First-principles data

When CdZr3 (No. 139) is calculated with PET-MAD-S 1.6 (machine-learned potential), the formation enthalpy is -0.07 eV atom⁻¹. We ran MS-B86bl on IrGa (No. 62) and found that its density of electronic states g(E) within roughly 0.4 eV on either side of the Fermi level is 0.532 states/eV per atom. We ran RPA@PBEsol on CrFeCoRu (I-4m2) (1 + 1 superlattice) (remark: doubtful: it includes the strain energy of another functional's geometry) and found that its formation enthalpy is 0.13 eV atom⁻¹. When KGaOTe (No. 25) is calculated with GGA-PBEsol, the volume per atom is 25.3 Å3/atom. When CaSn2S3 (P-3m1) is calculated with HLE17, the theoretical band gap is 1.33 eV. When Heusler FeCo2Ga is calculated with WC, the net spin moment is 1.25 μB/atom. Experimentally, FeCo2Ga (Fm-3m) has a saturation moment per atom of 1.3 μB (low temperature compared to Tc, SQUID magnetometry). When Cr2Mn3In (P4/mmm) is calculated with SOGGA, the theoretical band gap is 0.00 eV. We ran GGA-PBEsol on Pt2Ge2TeSe (No. 4) ((4,4) superlattice) and found that its theoretical band gap is 0.38 eV. When RhPtAg (No. 10) ((1,1) superlattice) is calculated with HSE, the bulk modulus K is 181 GPa. When Sc4Fe4Si3Ge (No. 6) is calculated with r²SCAN (remark: doubtful: a missing or small moment may come from starting with too little spin, or none), the D_calc is 5.282 g/cm^3, the avg. NN distance r_NN is 2.439 angstrom, the unit cell dimension a is 6.547 angstrom, the b is 4.043 angstrom, the lattice constant c is 6.651 angstrom and the mean interatomic distance between iron and its 4 nearest neighbouring atoms is 2.353 angstrom. We ran HSE on TaRhCuNi3 (No. 160) and found that its formation enthalpy is -0.17 eV atom⁻¹. We ran AK13 on AlN and found that its electron effective mass is 0.35 m_e. When BaTaO3 (No. 221) is calculated with DFT-LDA, the density of electronic states g(E) within roughly 0.4 eV on either side of the Fermi level is 0.234 states/eV per atom. When 1T-ZrTe2 (P-3m1) is calculated with HSE06+D3(BJ), the density of electronic states g(E) within roughly 0.4 eV on either side of the Fermi level is 0.178 states/eV per atom. When an isolated sheet of PbZnSeTe (2L, θ = 180°, Se atop Zn) is calculated with rVV10, the theoretical lowest direct band-gap energy E_dir is 0.839 eV. When In2AsP (No. 123) ((3,3) superlattice) is calculated with HSE, the theoretical band gap is 0.00 eV. We ran EAM (force field) on Zr8FeNiCo2 (No. 89) ((1,1) superlattice) (remark: doubtful: it relaxed to a cell whose proportions differ from the given one's by over 8%) and found that its volume per atom is 18.0 Å3/atom. When L12 Pt3Pb is calculated with rMS-RPBEl (remark: doubtful: it includes the strain energy of another functional's geometry), the formation enthalpy is -0.04 eV atom⁻¹. We ran GGA-PBEsol on Fe3C (P6322) and found that its formation enthalpy is 0.00 eV atom⁻¹. Experiment gives Fe3C (Pnma) a formation enthalpy of 25.1 kJ/mol (298 K). We ran LDA (VWN) on Zr3Ta3AlIr (No. 146) ((1,1) superlattice) and found that its density of electronic states g(E) within roughly 0.4 eV on either side of the Fermi level is 0.739 states/eV per atom. We ran DFT-LDA on PbSn2S2Te (No. 36) (remark: doubtful: it includes the strain energy of another functional's geometry) and found that its formation enthalpy is -0.41 eV atom⁻¹. We ran PET-MAD-S 1.6 (machine-learned potential) on NaCaSb (No. 216) and found that its volume per atom is 33.0 Å3/atom. When LiLa2AuO2TeS (Pmm2) (1 + 1 superlattice) is calculated with WC, the electron effective mass is 0.28 m_e. We ran GGA-PBEsol on HfNb2 (Cmcm) and found that its formation enthalpy is 0.05 eV atom⁻¹. We ran GGA-PBEsol on Ba2Sr2AgAuO4F2 (C2/m) (4 + 4 superlattice) and found that its Debye temperature derived from elastic moduli is 166.4 K. We ran r²SCAN on VMoNi4 (No. 59) ((2,2) superlattice) and found that its volume per atom is 11.6 Å3/atom. When Hf2HgN (No. 194) is calculated with PET-OMAD-S (machine-learned potential), the volume per atom is 16.1 Å3/atom. We ran PET-OMat-S (machine-learned potential) on AgInSe2 (No. 166) and found that its Voigt–Reuss–Hill shear modulus is 16.80 GPa, its Hill-averaged Young's modulus is 46.13 GPa, its c11 is 97.31 GPa, its c12 is 43.94 GPa, its c13 is 44.43 GPa and its c33 is 84.07 GPa. When Ta2CoAgCu4 (P21/m) (2 + 2 superlattice) is calculated with r²SCAN, the formation enthalpy is 0.14 eV atom⁻¹. We ran r²SCAN on HfRu2Cu (P4/mmm) and found that its unit cell dimension a is 3.916 angstrom, its lattice constant c is 3.800 angstrom, its D_calc is 12.66 g/cm^3, its avg. NN distance r_NN is 2.728 angstrom and its mean interatomic distance between ruthenium and its 12 nearest neighbouring atoms is 2.742 angstrom. We ran rVV10 on TaTe2 (No. 187) and found that its density of electronic states g(E) within roughly 0.4 eV on either side of the Fermi level is 0.755 states/eV per atom. We ran r²SCAN on TaNbMo6 (No. 123) ((1,1) superlattice) and found that its density of electronic states g(E) within roughly 0.4 eV on either side of the Fermi level is 0.489 states/eV per atom.